Simulation summary

We ran TASK on TaO$_2$ (tantalum oxide) [P-3m1] and found that its density of states within about 0.2 eV of the Fermi level is 0.711 states/eV per atom and its mean Fermi velocity is 3.050 10⁵ m/s.

We ran SOGGA on Li$_2$BaMg$_2$Si$_2$ (lithium barium magnesium silicide) [R-3m] and found that its density of states within about 0.2 eV of the Fermi level is 0.147 states/eV per atom.

We ran DFT-PBEsol on Al$_2$In$_2$N$_2$PAs [Pmm2] (under biaxial strain of +2% in the (100) plane, other dimensions fixed) and found that its density of states within about 0.2 eV of the Fermi level is 0.231 states/eV per atom, its energy relative to the unstrained cell is 9.238 meV/atom and its mean in-plane stress, positive in tension is 4.005 GPa.

When ordered K$_{0.5}$Na$_{0.5}$GaSi [P4mm] is calculated with DFT-PBEsol (remark: doubtful), the density of states within about 0.2 eV of the Fermi level is 0.140 states/eV per atom.

We ran DFT-r2SCAN on Mg$_2$ScZrAu$_2$In$_2$ [P-4m2] and found that its density of states within about 0.2 eV of the Fermi level is 0.325 states/eV per atom.

When CdAg [I41/amd] (on the lattice of AuAg) is calculated with WC, the density of states within about 0.2 eV of the Fermi level is 0.279 states/eV per atom and the mean Fermi velocity is 13.47 10⁵ m/s.

We ran rMS-RPBEl on SrNiRuGe2 [I-4m2] and found that its density of states within about 0.2 eV of the Fermi level is 0.331 states/eV per atom.

We ran SCAN+rVV10 on YScCuAg intermetallic [P4mm] (lattice fixed to that of YScAuAg) and found that its density of states within about 0.2 eV of the Fermi level is 0.642 states/eV per atom and its mean Fermi velocity is 4.609 10⁵ m/s.

We ran DFT-HSE06 on LaAuSn intermetallic [P6$_3$/mmc] and found that its density of states within about 0.2 eV of the Fermi level is 0.372 states/eV per atom.

When AgSn$_2$Te$_3$ (silver tin telluride) [Immm] (+1% [010] uniaxial strain) is calculated with DFT-PBEsol, the density of states within about 0.2 eV of the Fermi level is 0.380 states/eV per atom, the energy relative to the unstrained cell is 0.947 meV/atom and the uniaxial stress, positive in tension is 1.024 GPa.

We ran DFT-r2SCAN on ScZrLiZn intermetallic [P4mm] and found that its density of states within about 0.2 eV of the Fermi level is 0.944 states/eV per atom, its mean Fermi velocity is 1.703 10⁵ m/s, its Drude plasma energy (mean over directions) is 2.095 eV, its Drude plasma energy (in the basal plane) is 2.079 eV, its Drude plasma energy (along c) is 2.127 eV and its resistivity times mean free path, ρλ (mean over directions) is 24.11 10⁻¹⁶ Ω m².

We ran r2SCAN+D3(BJ)-ATM on Au$_3$SF$_2$ [Immm] (+0.8% [100] uniaxial strain) and found that its density of states within about 0.2 eV of the Fermi level is 0.221 states/eV per atom, its energy relative to the unstrained cell is 0.228 meV/atom and its uniaxial stress, positive in tension is 0.538 GPa.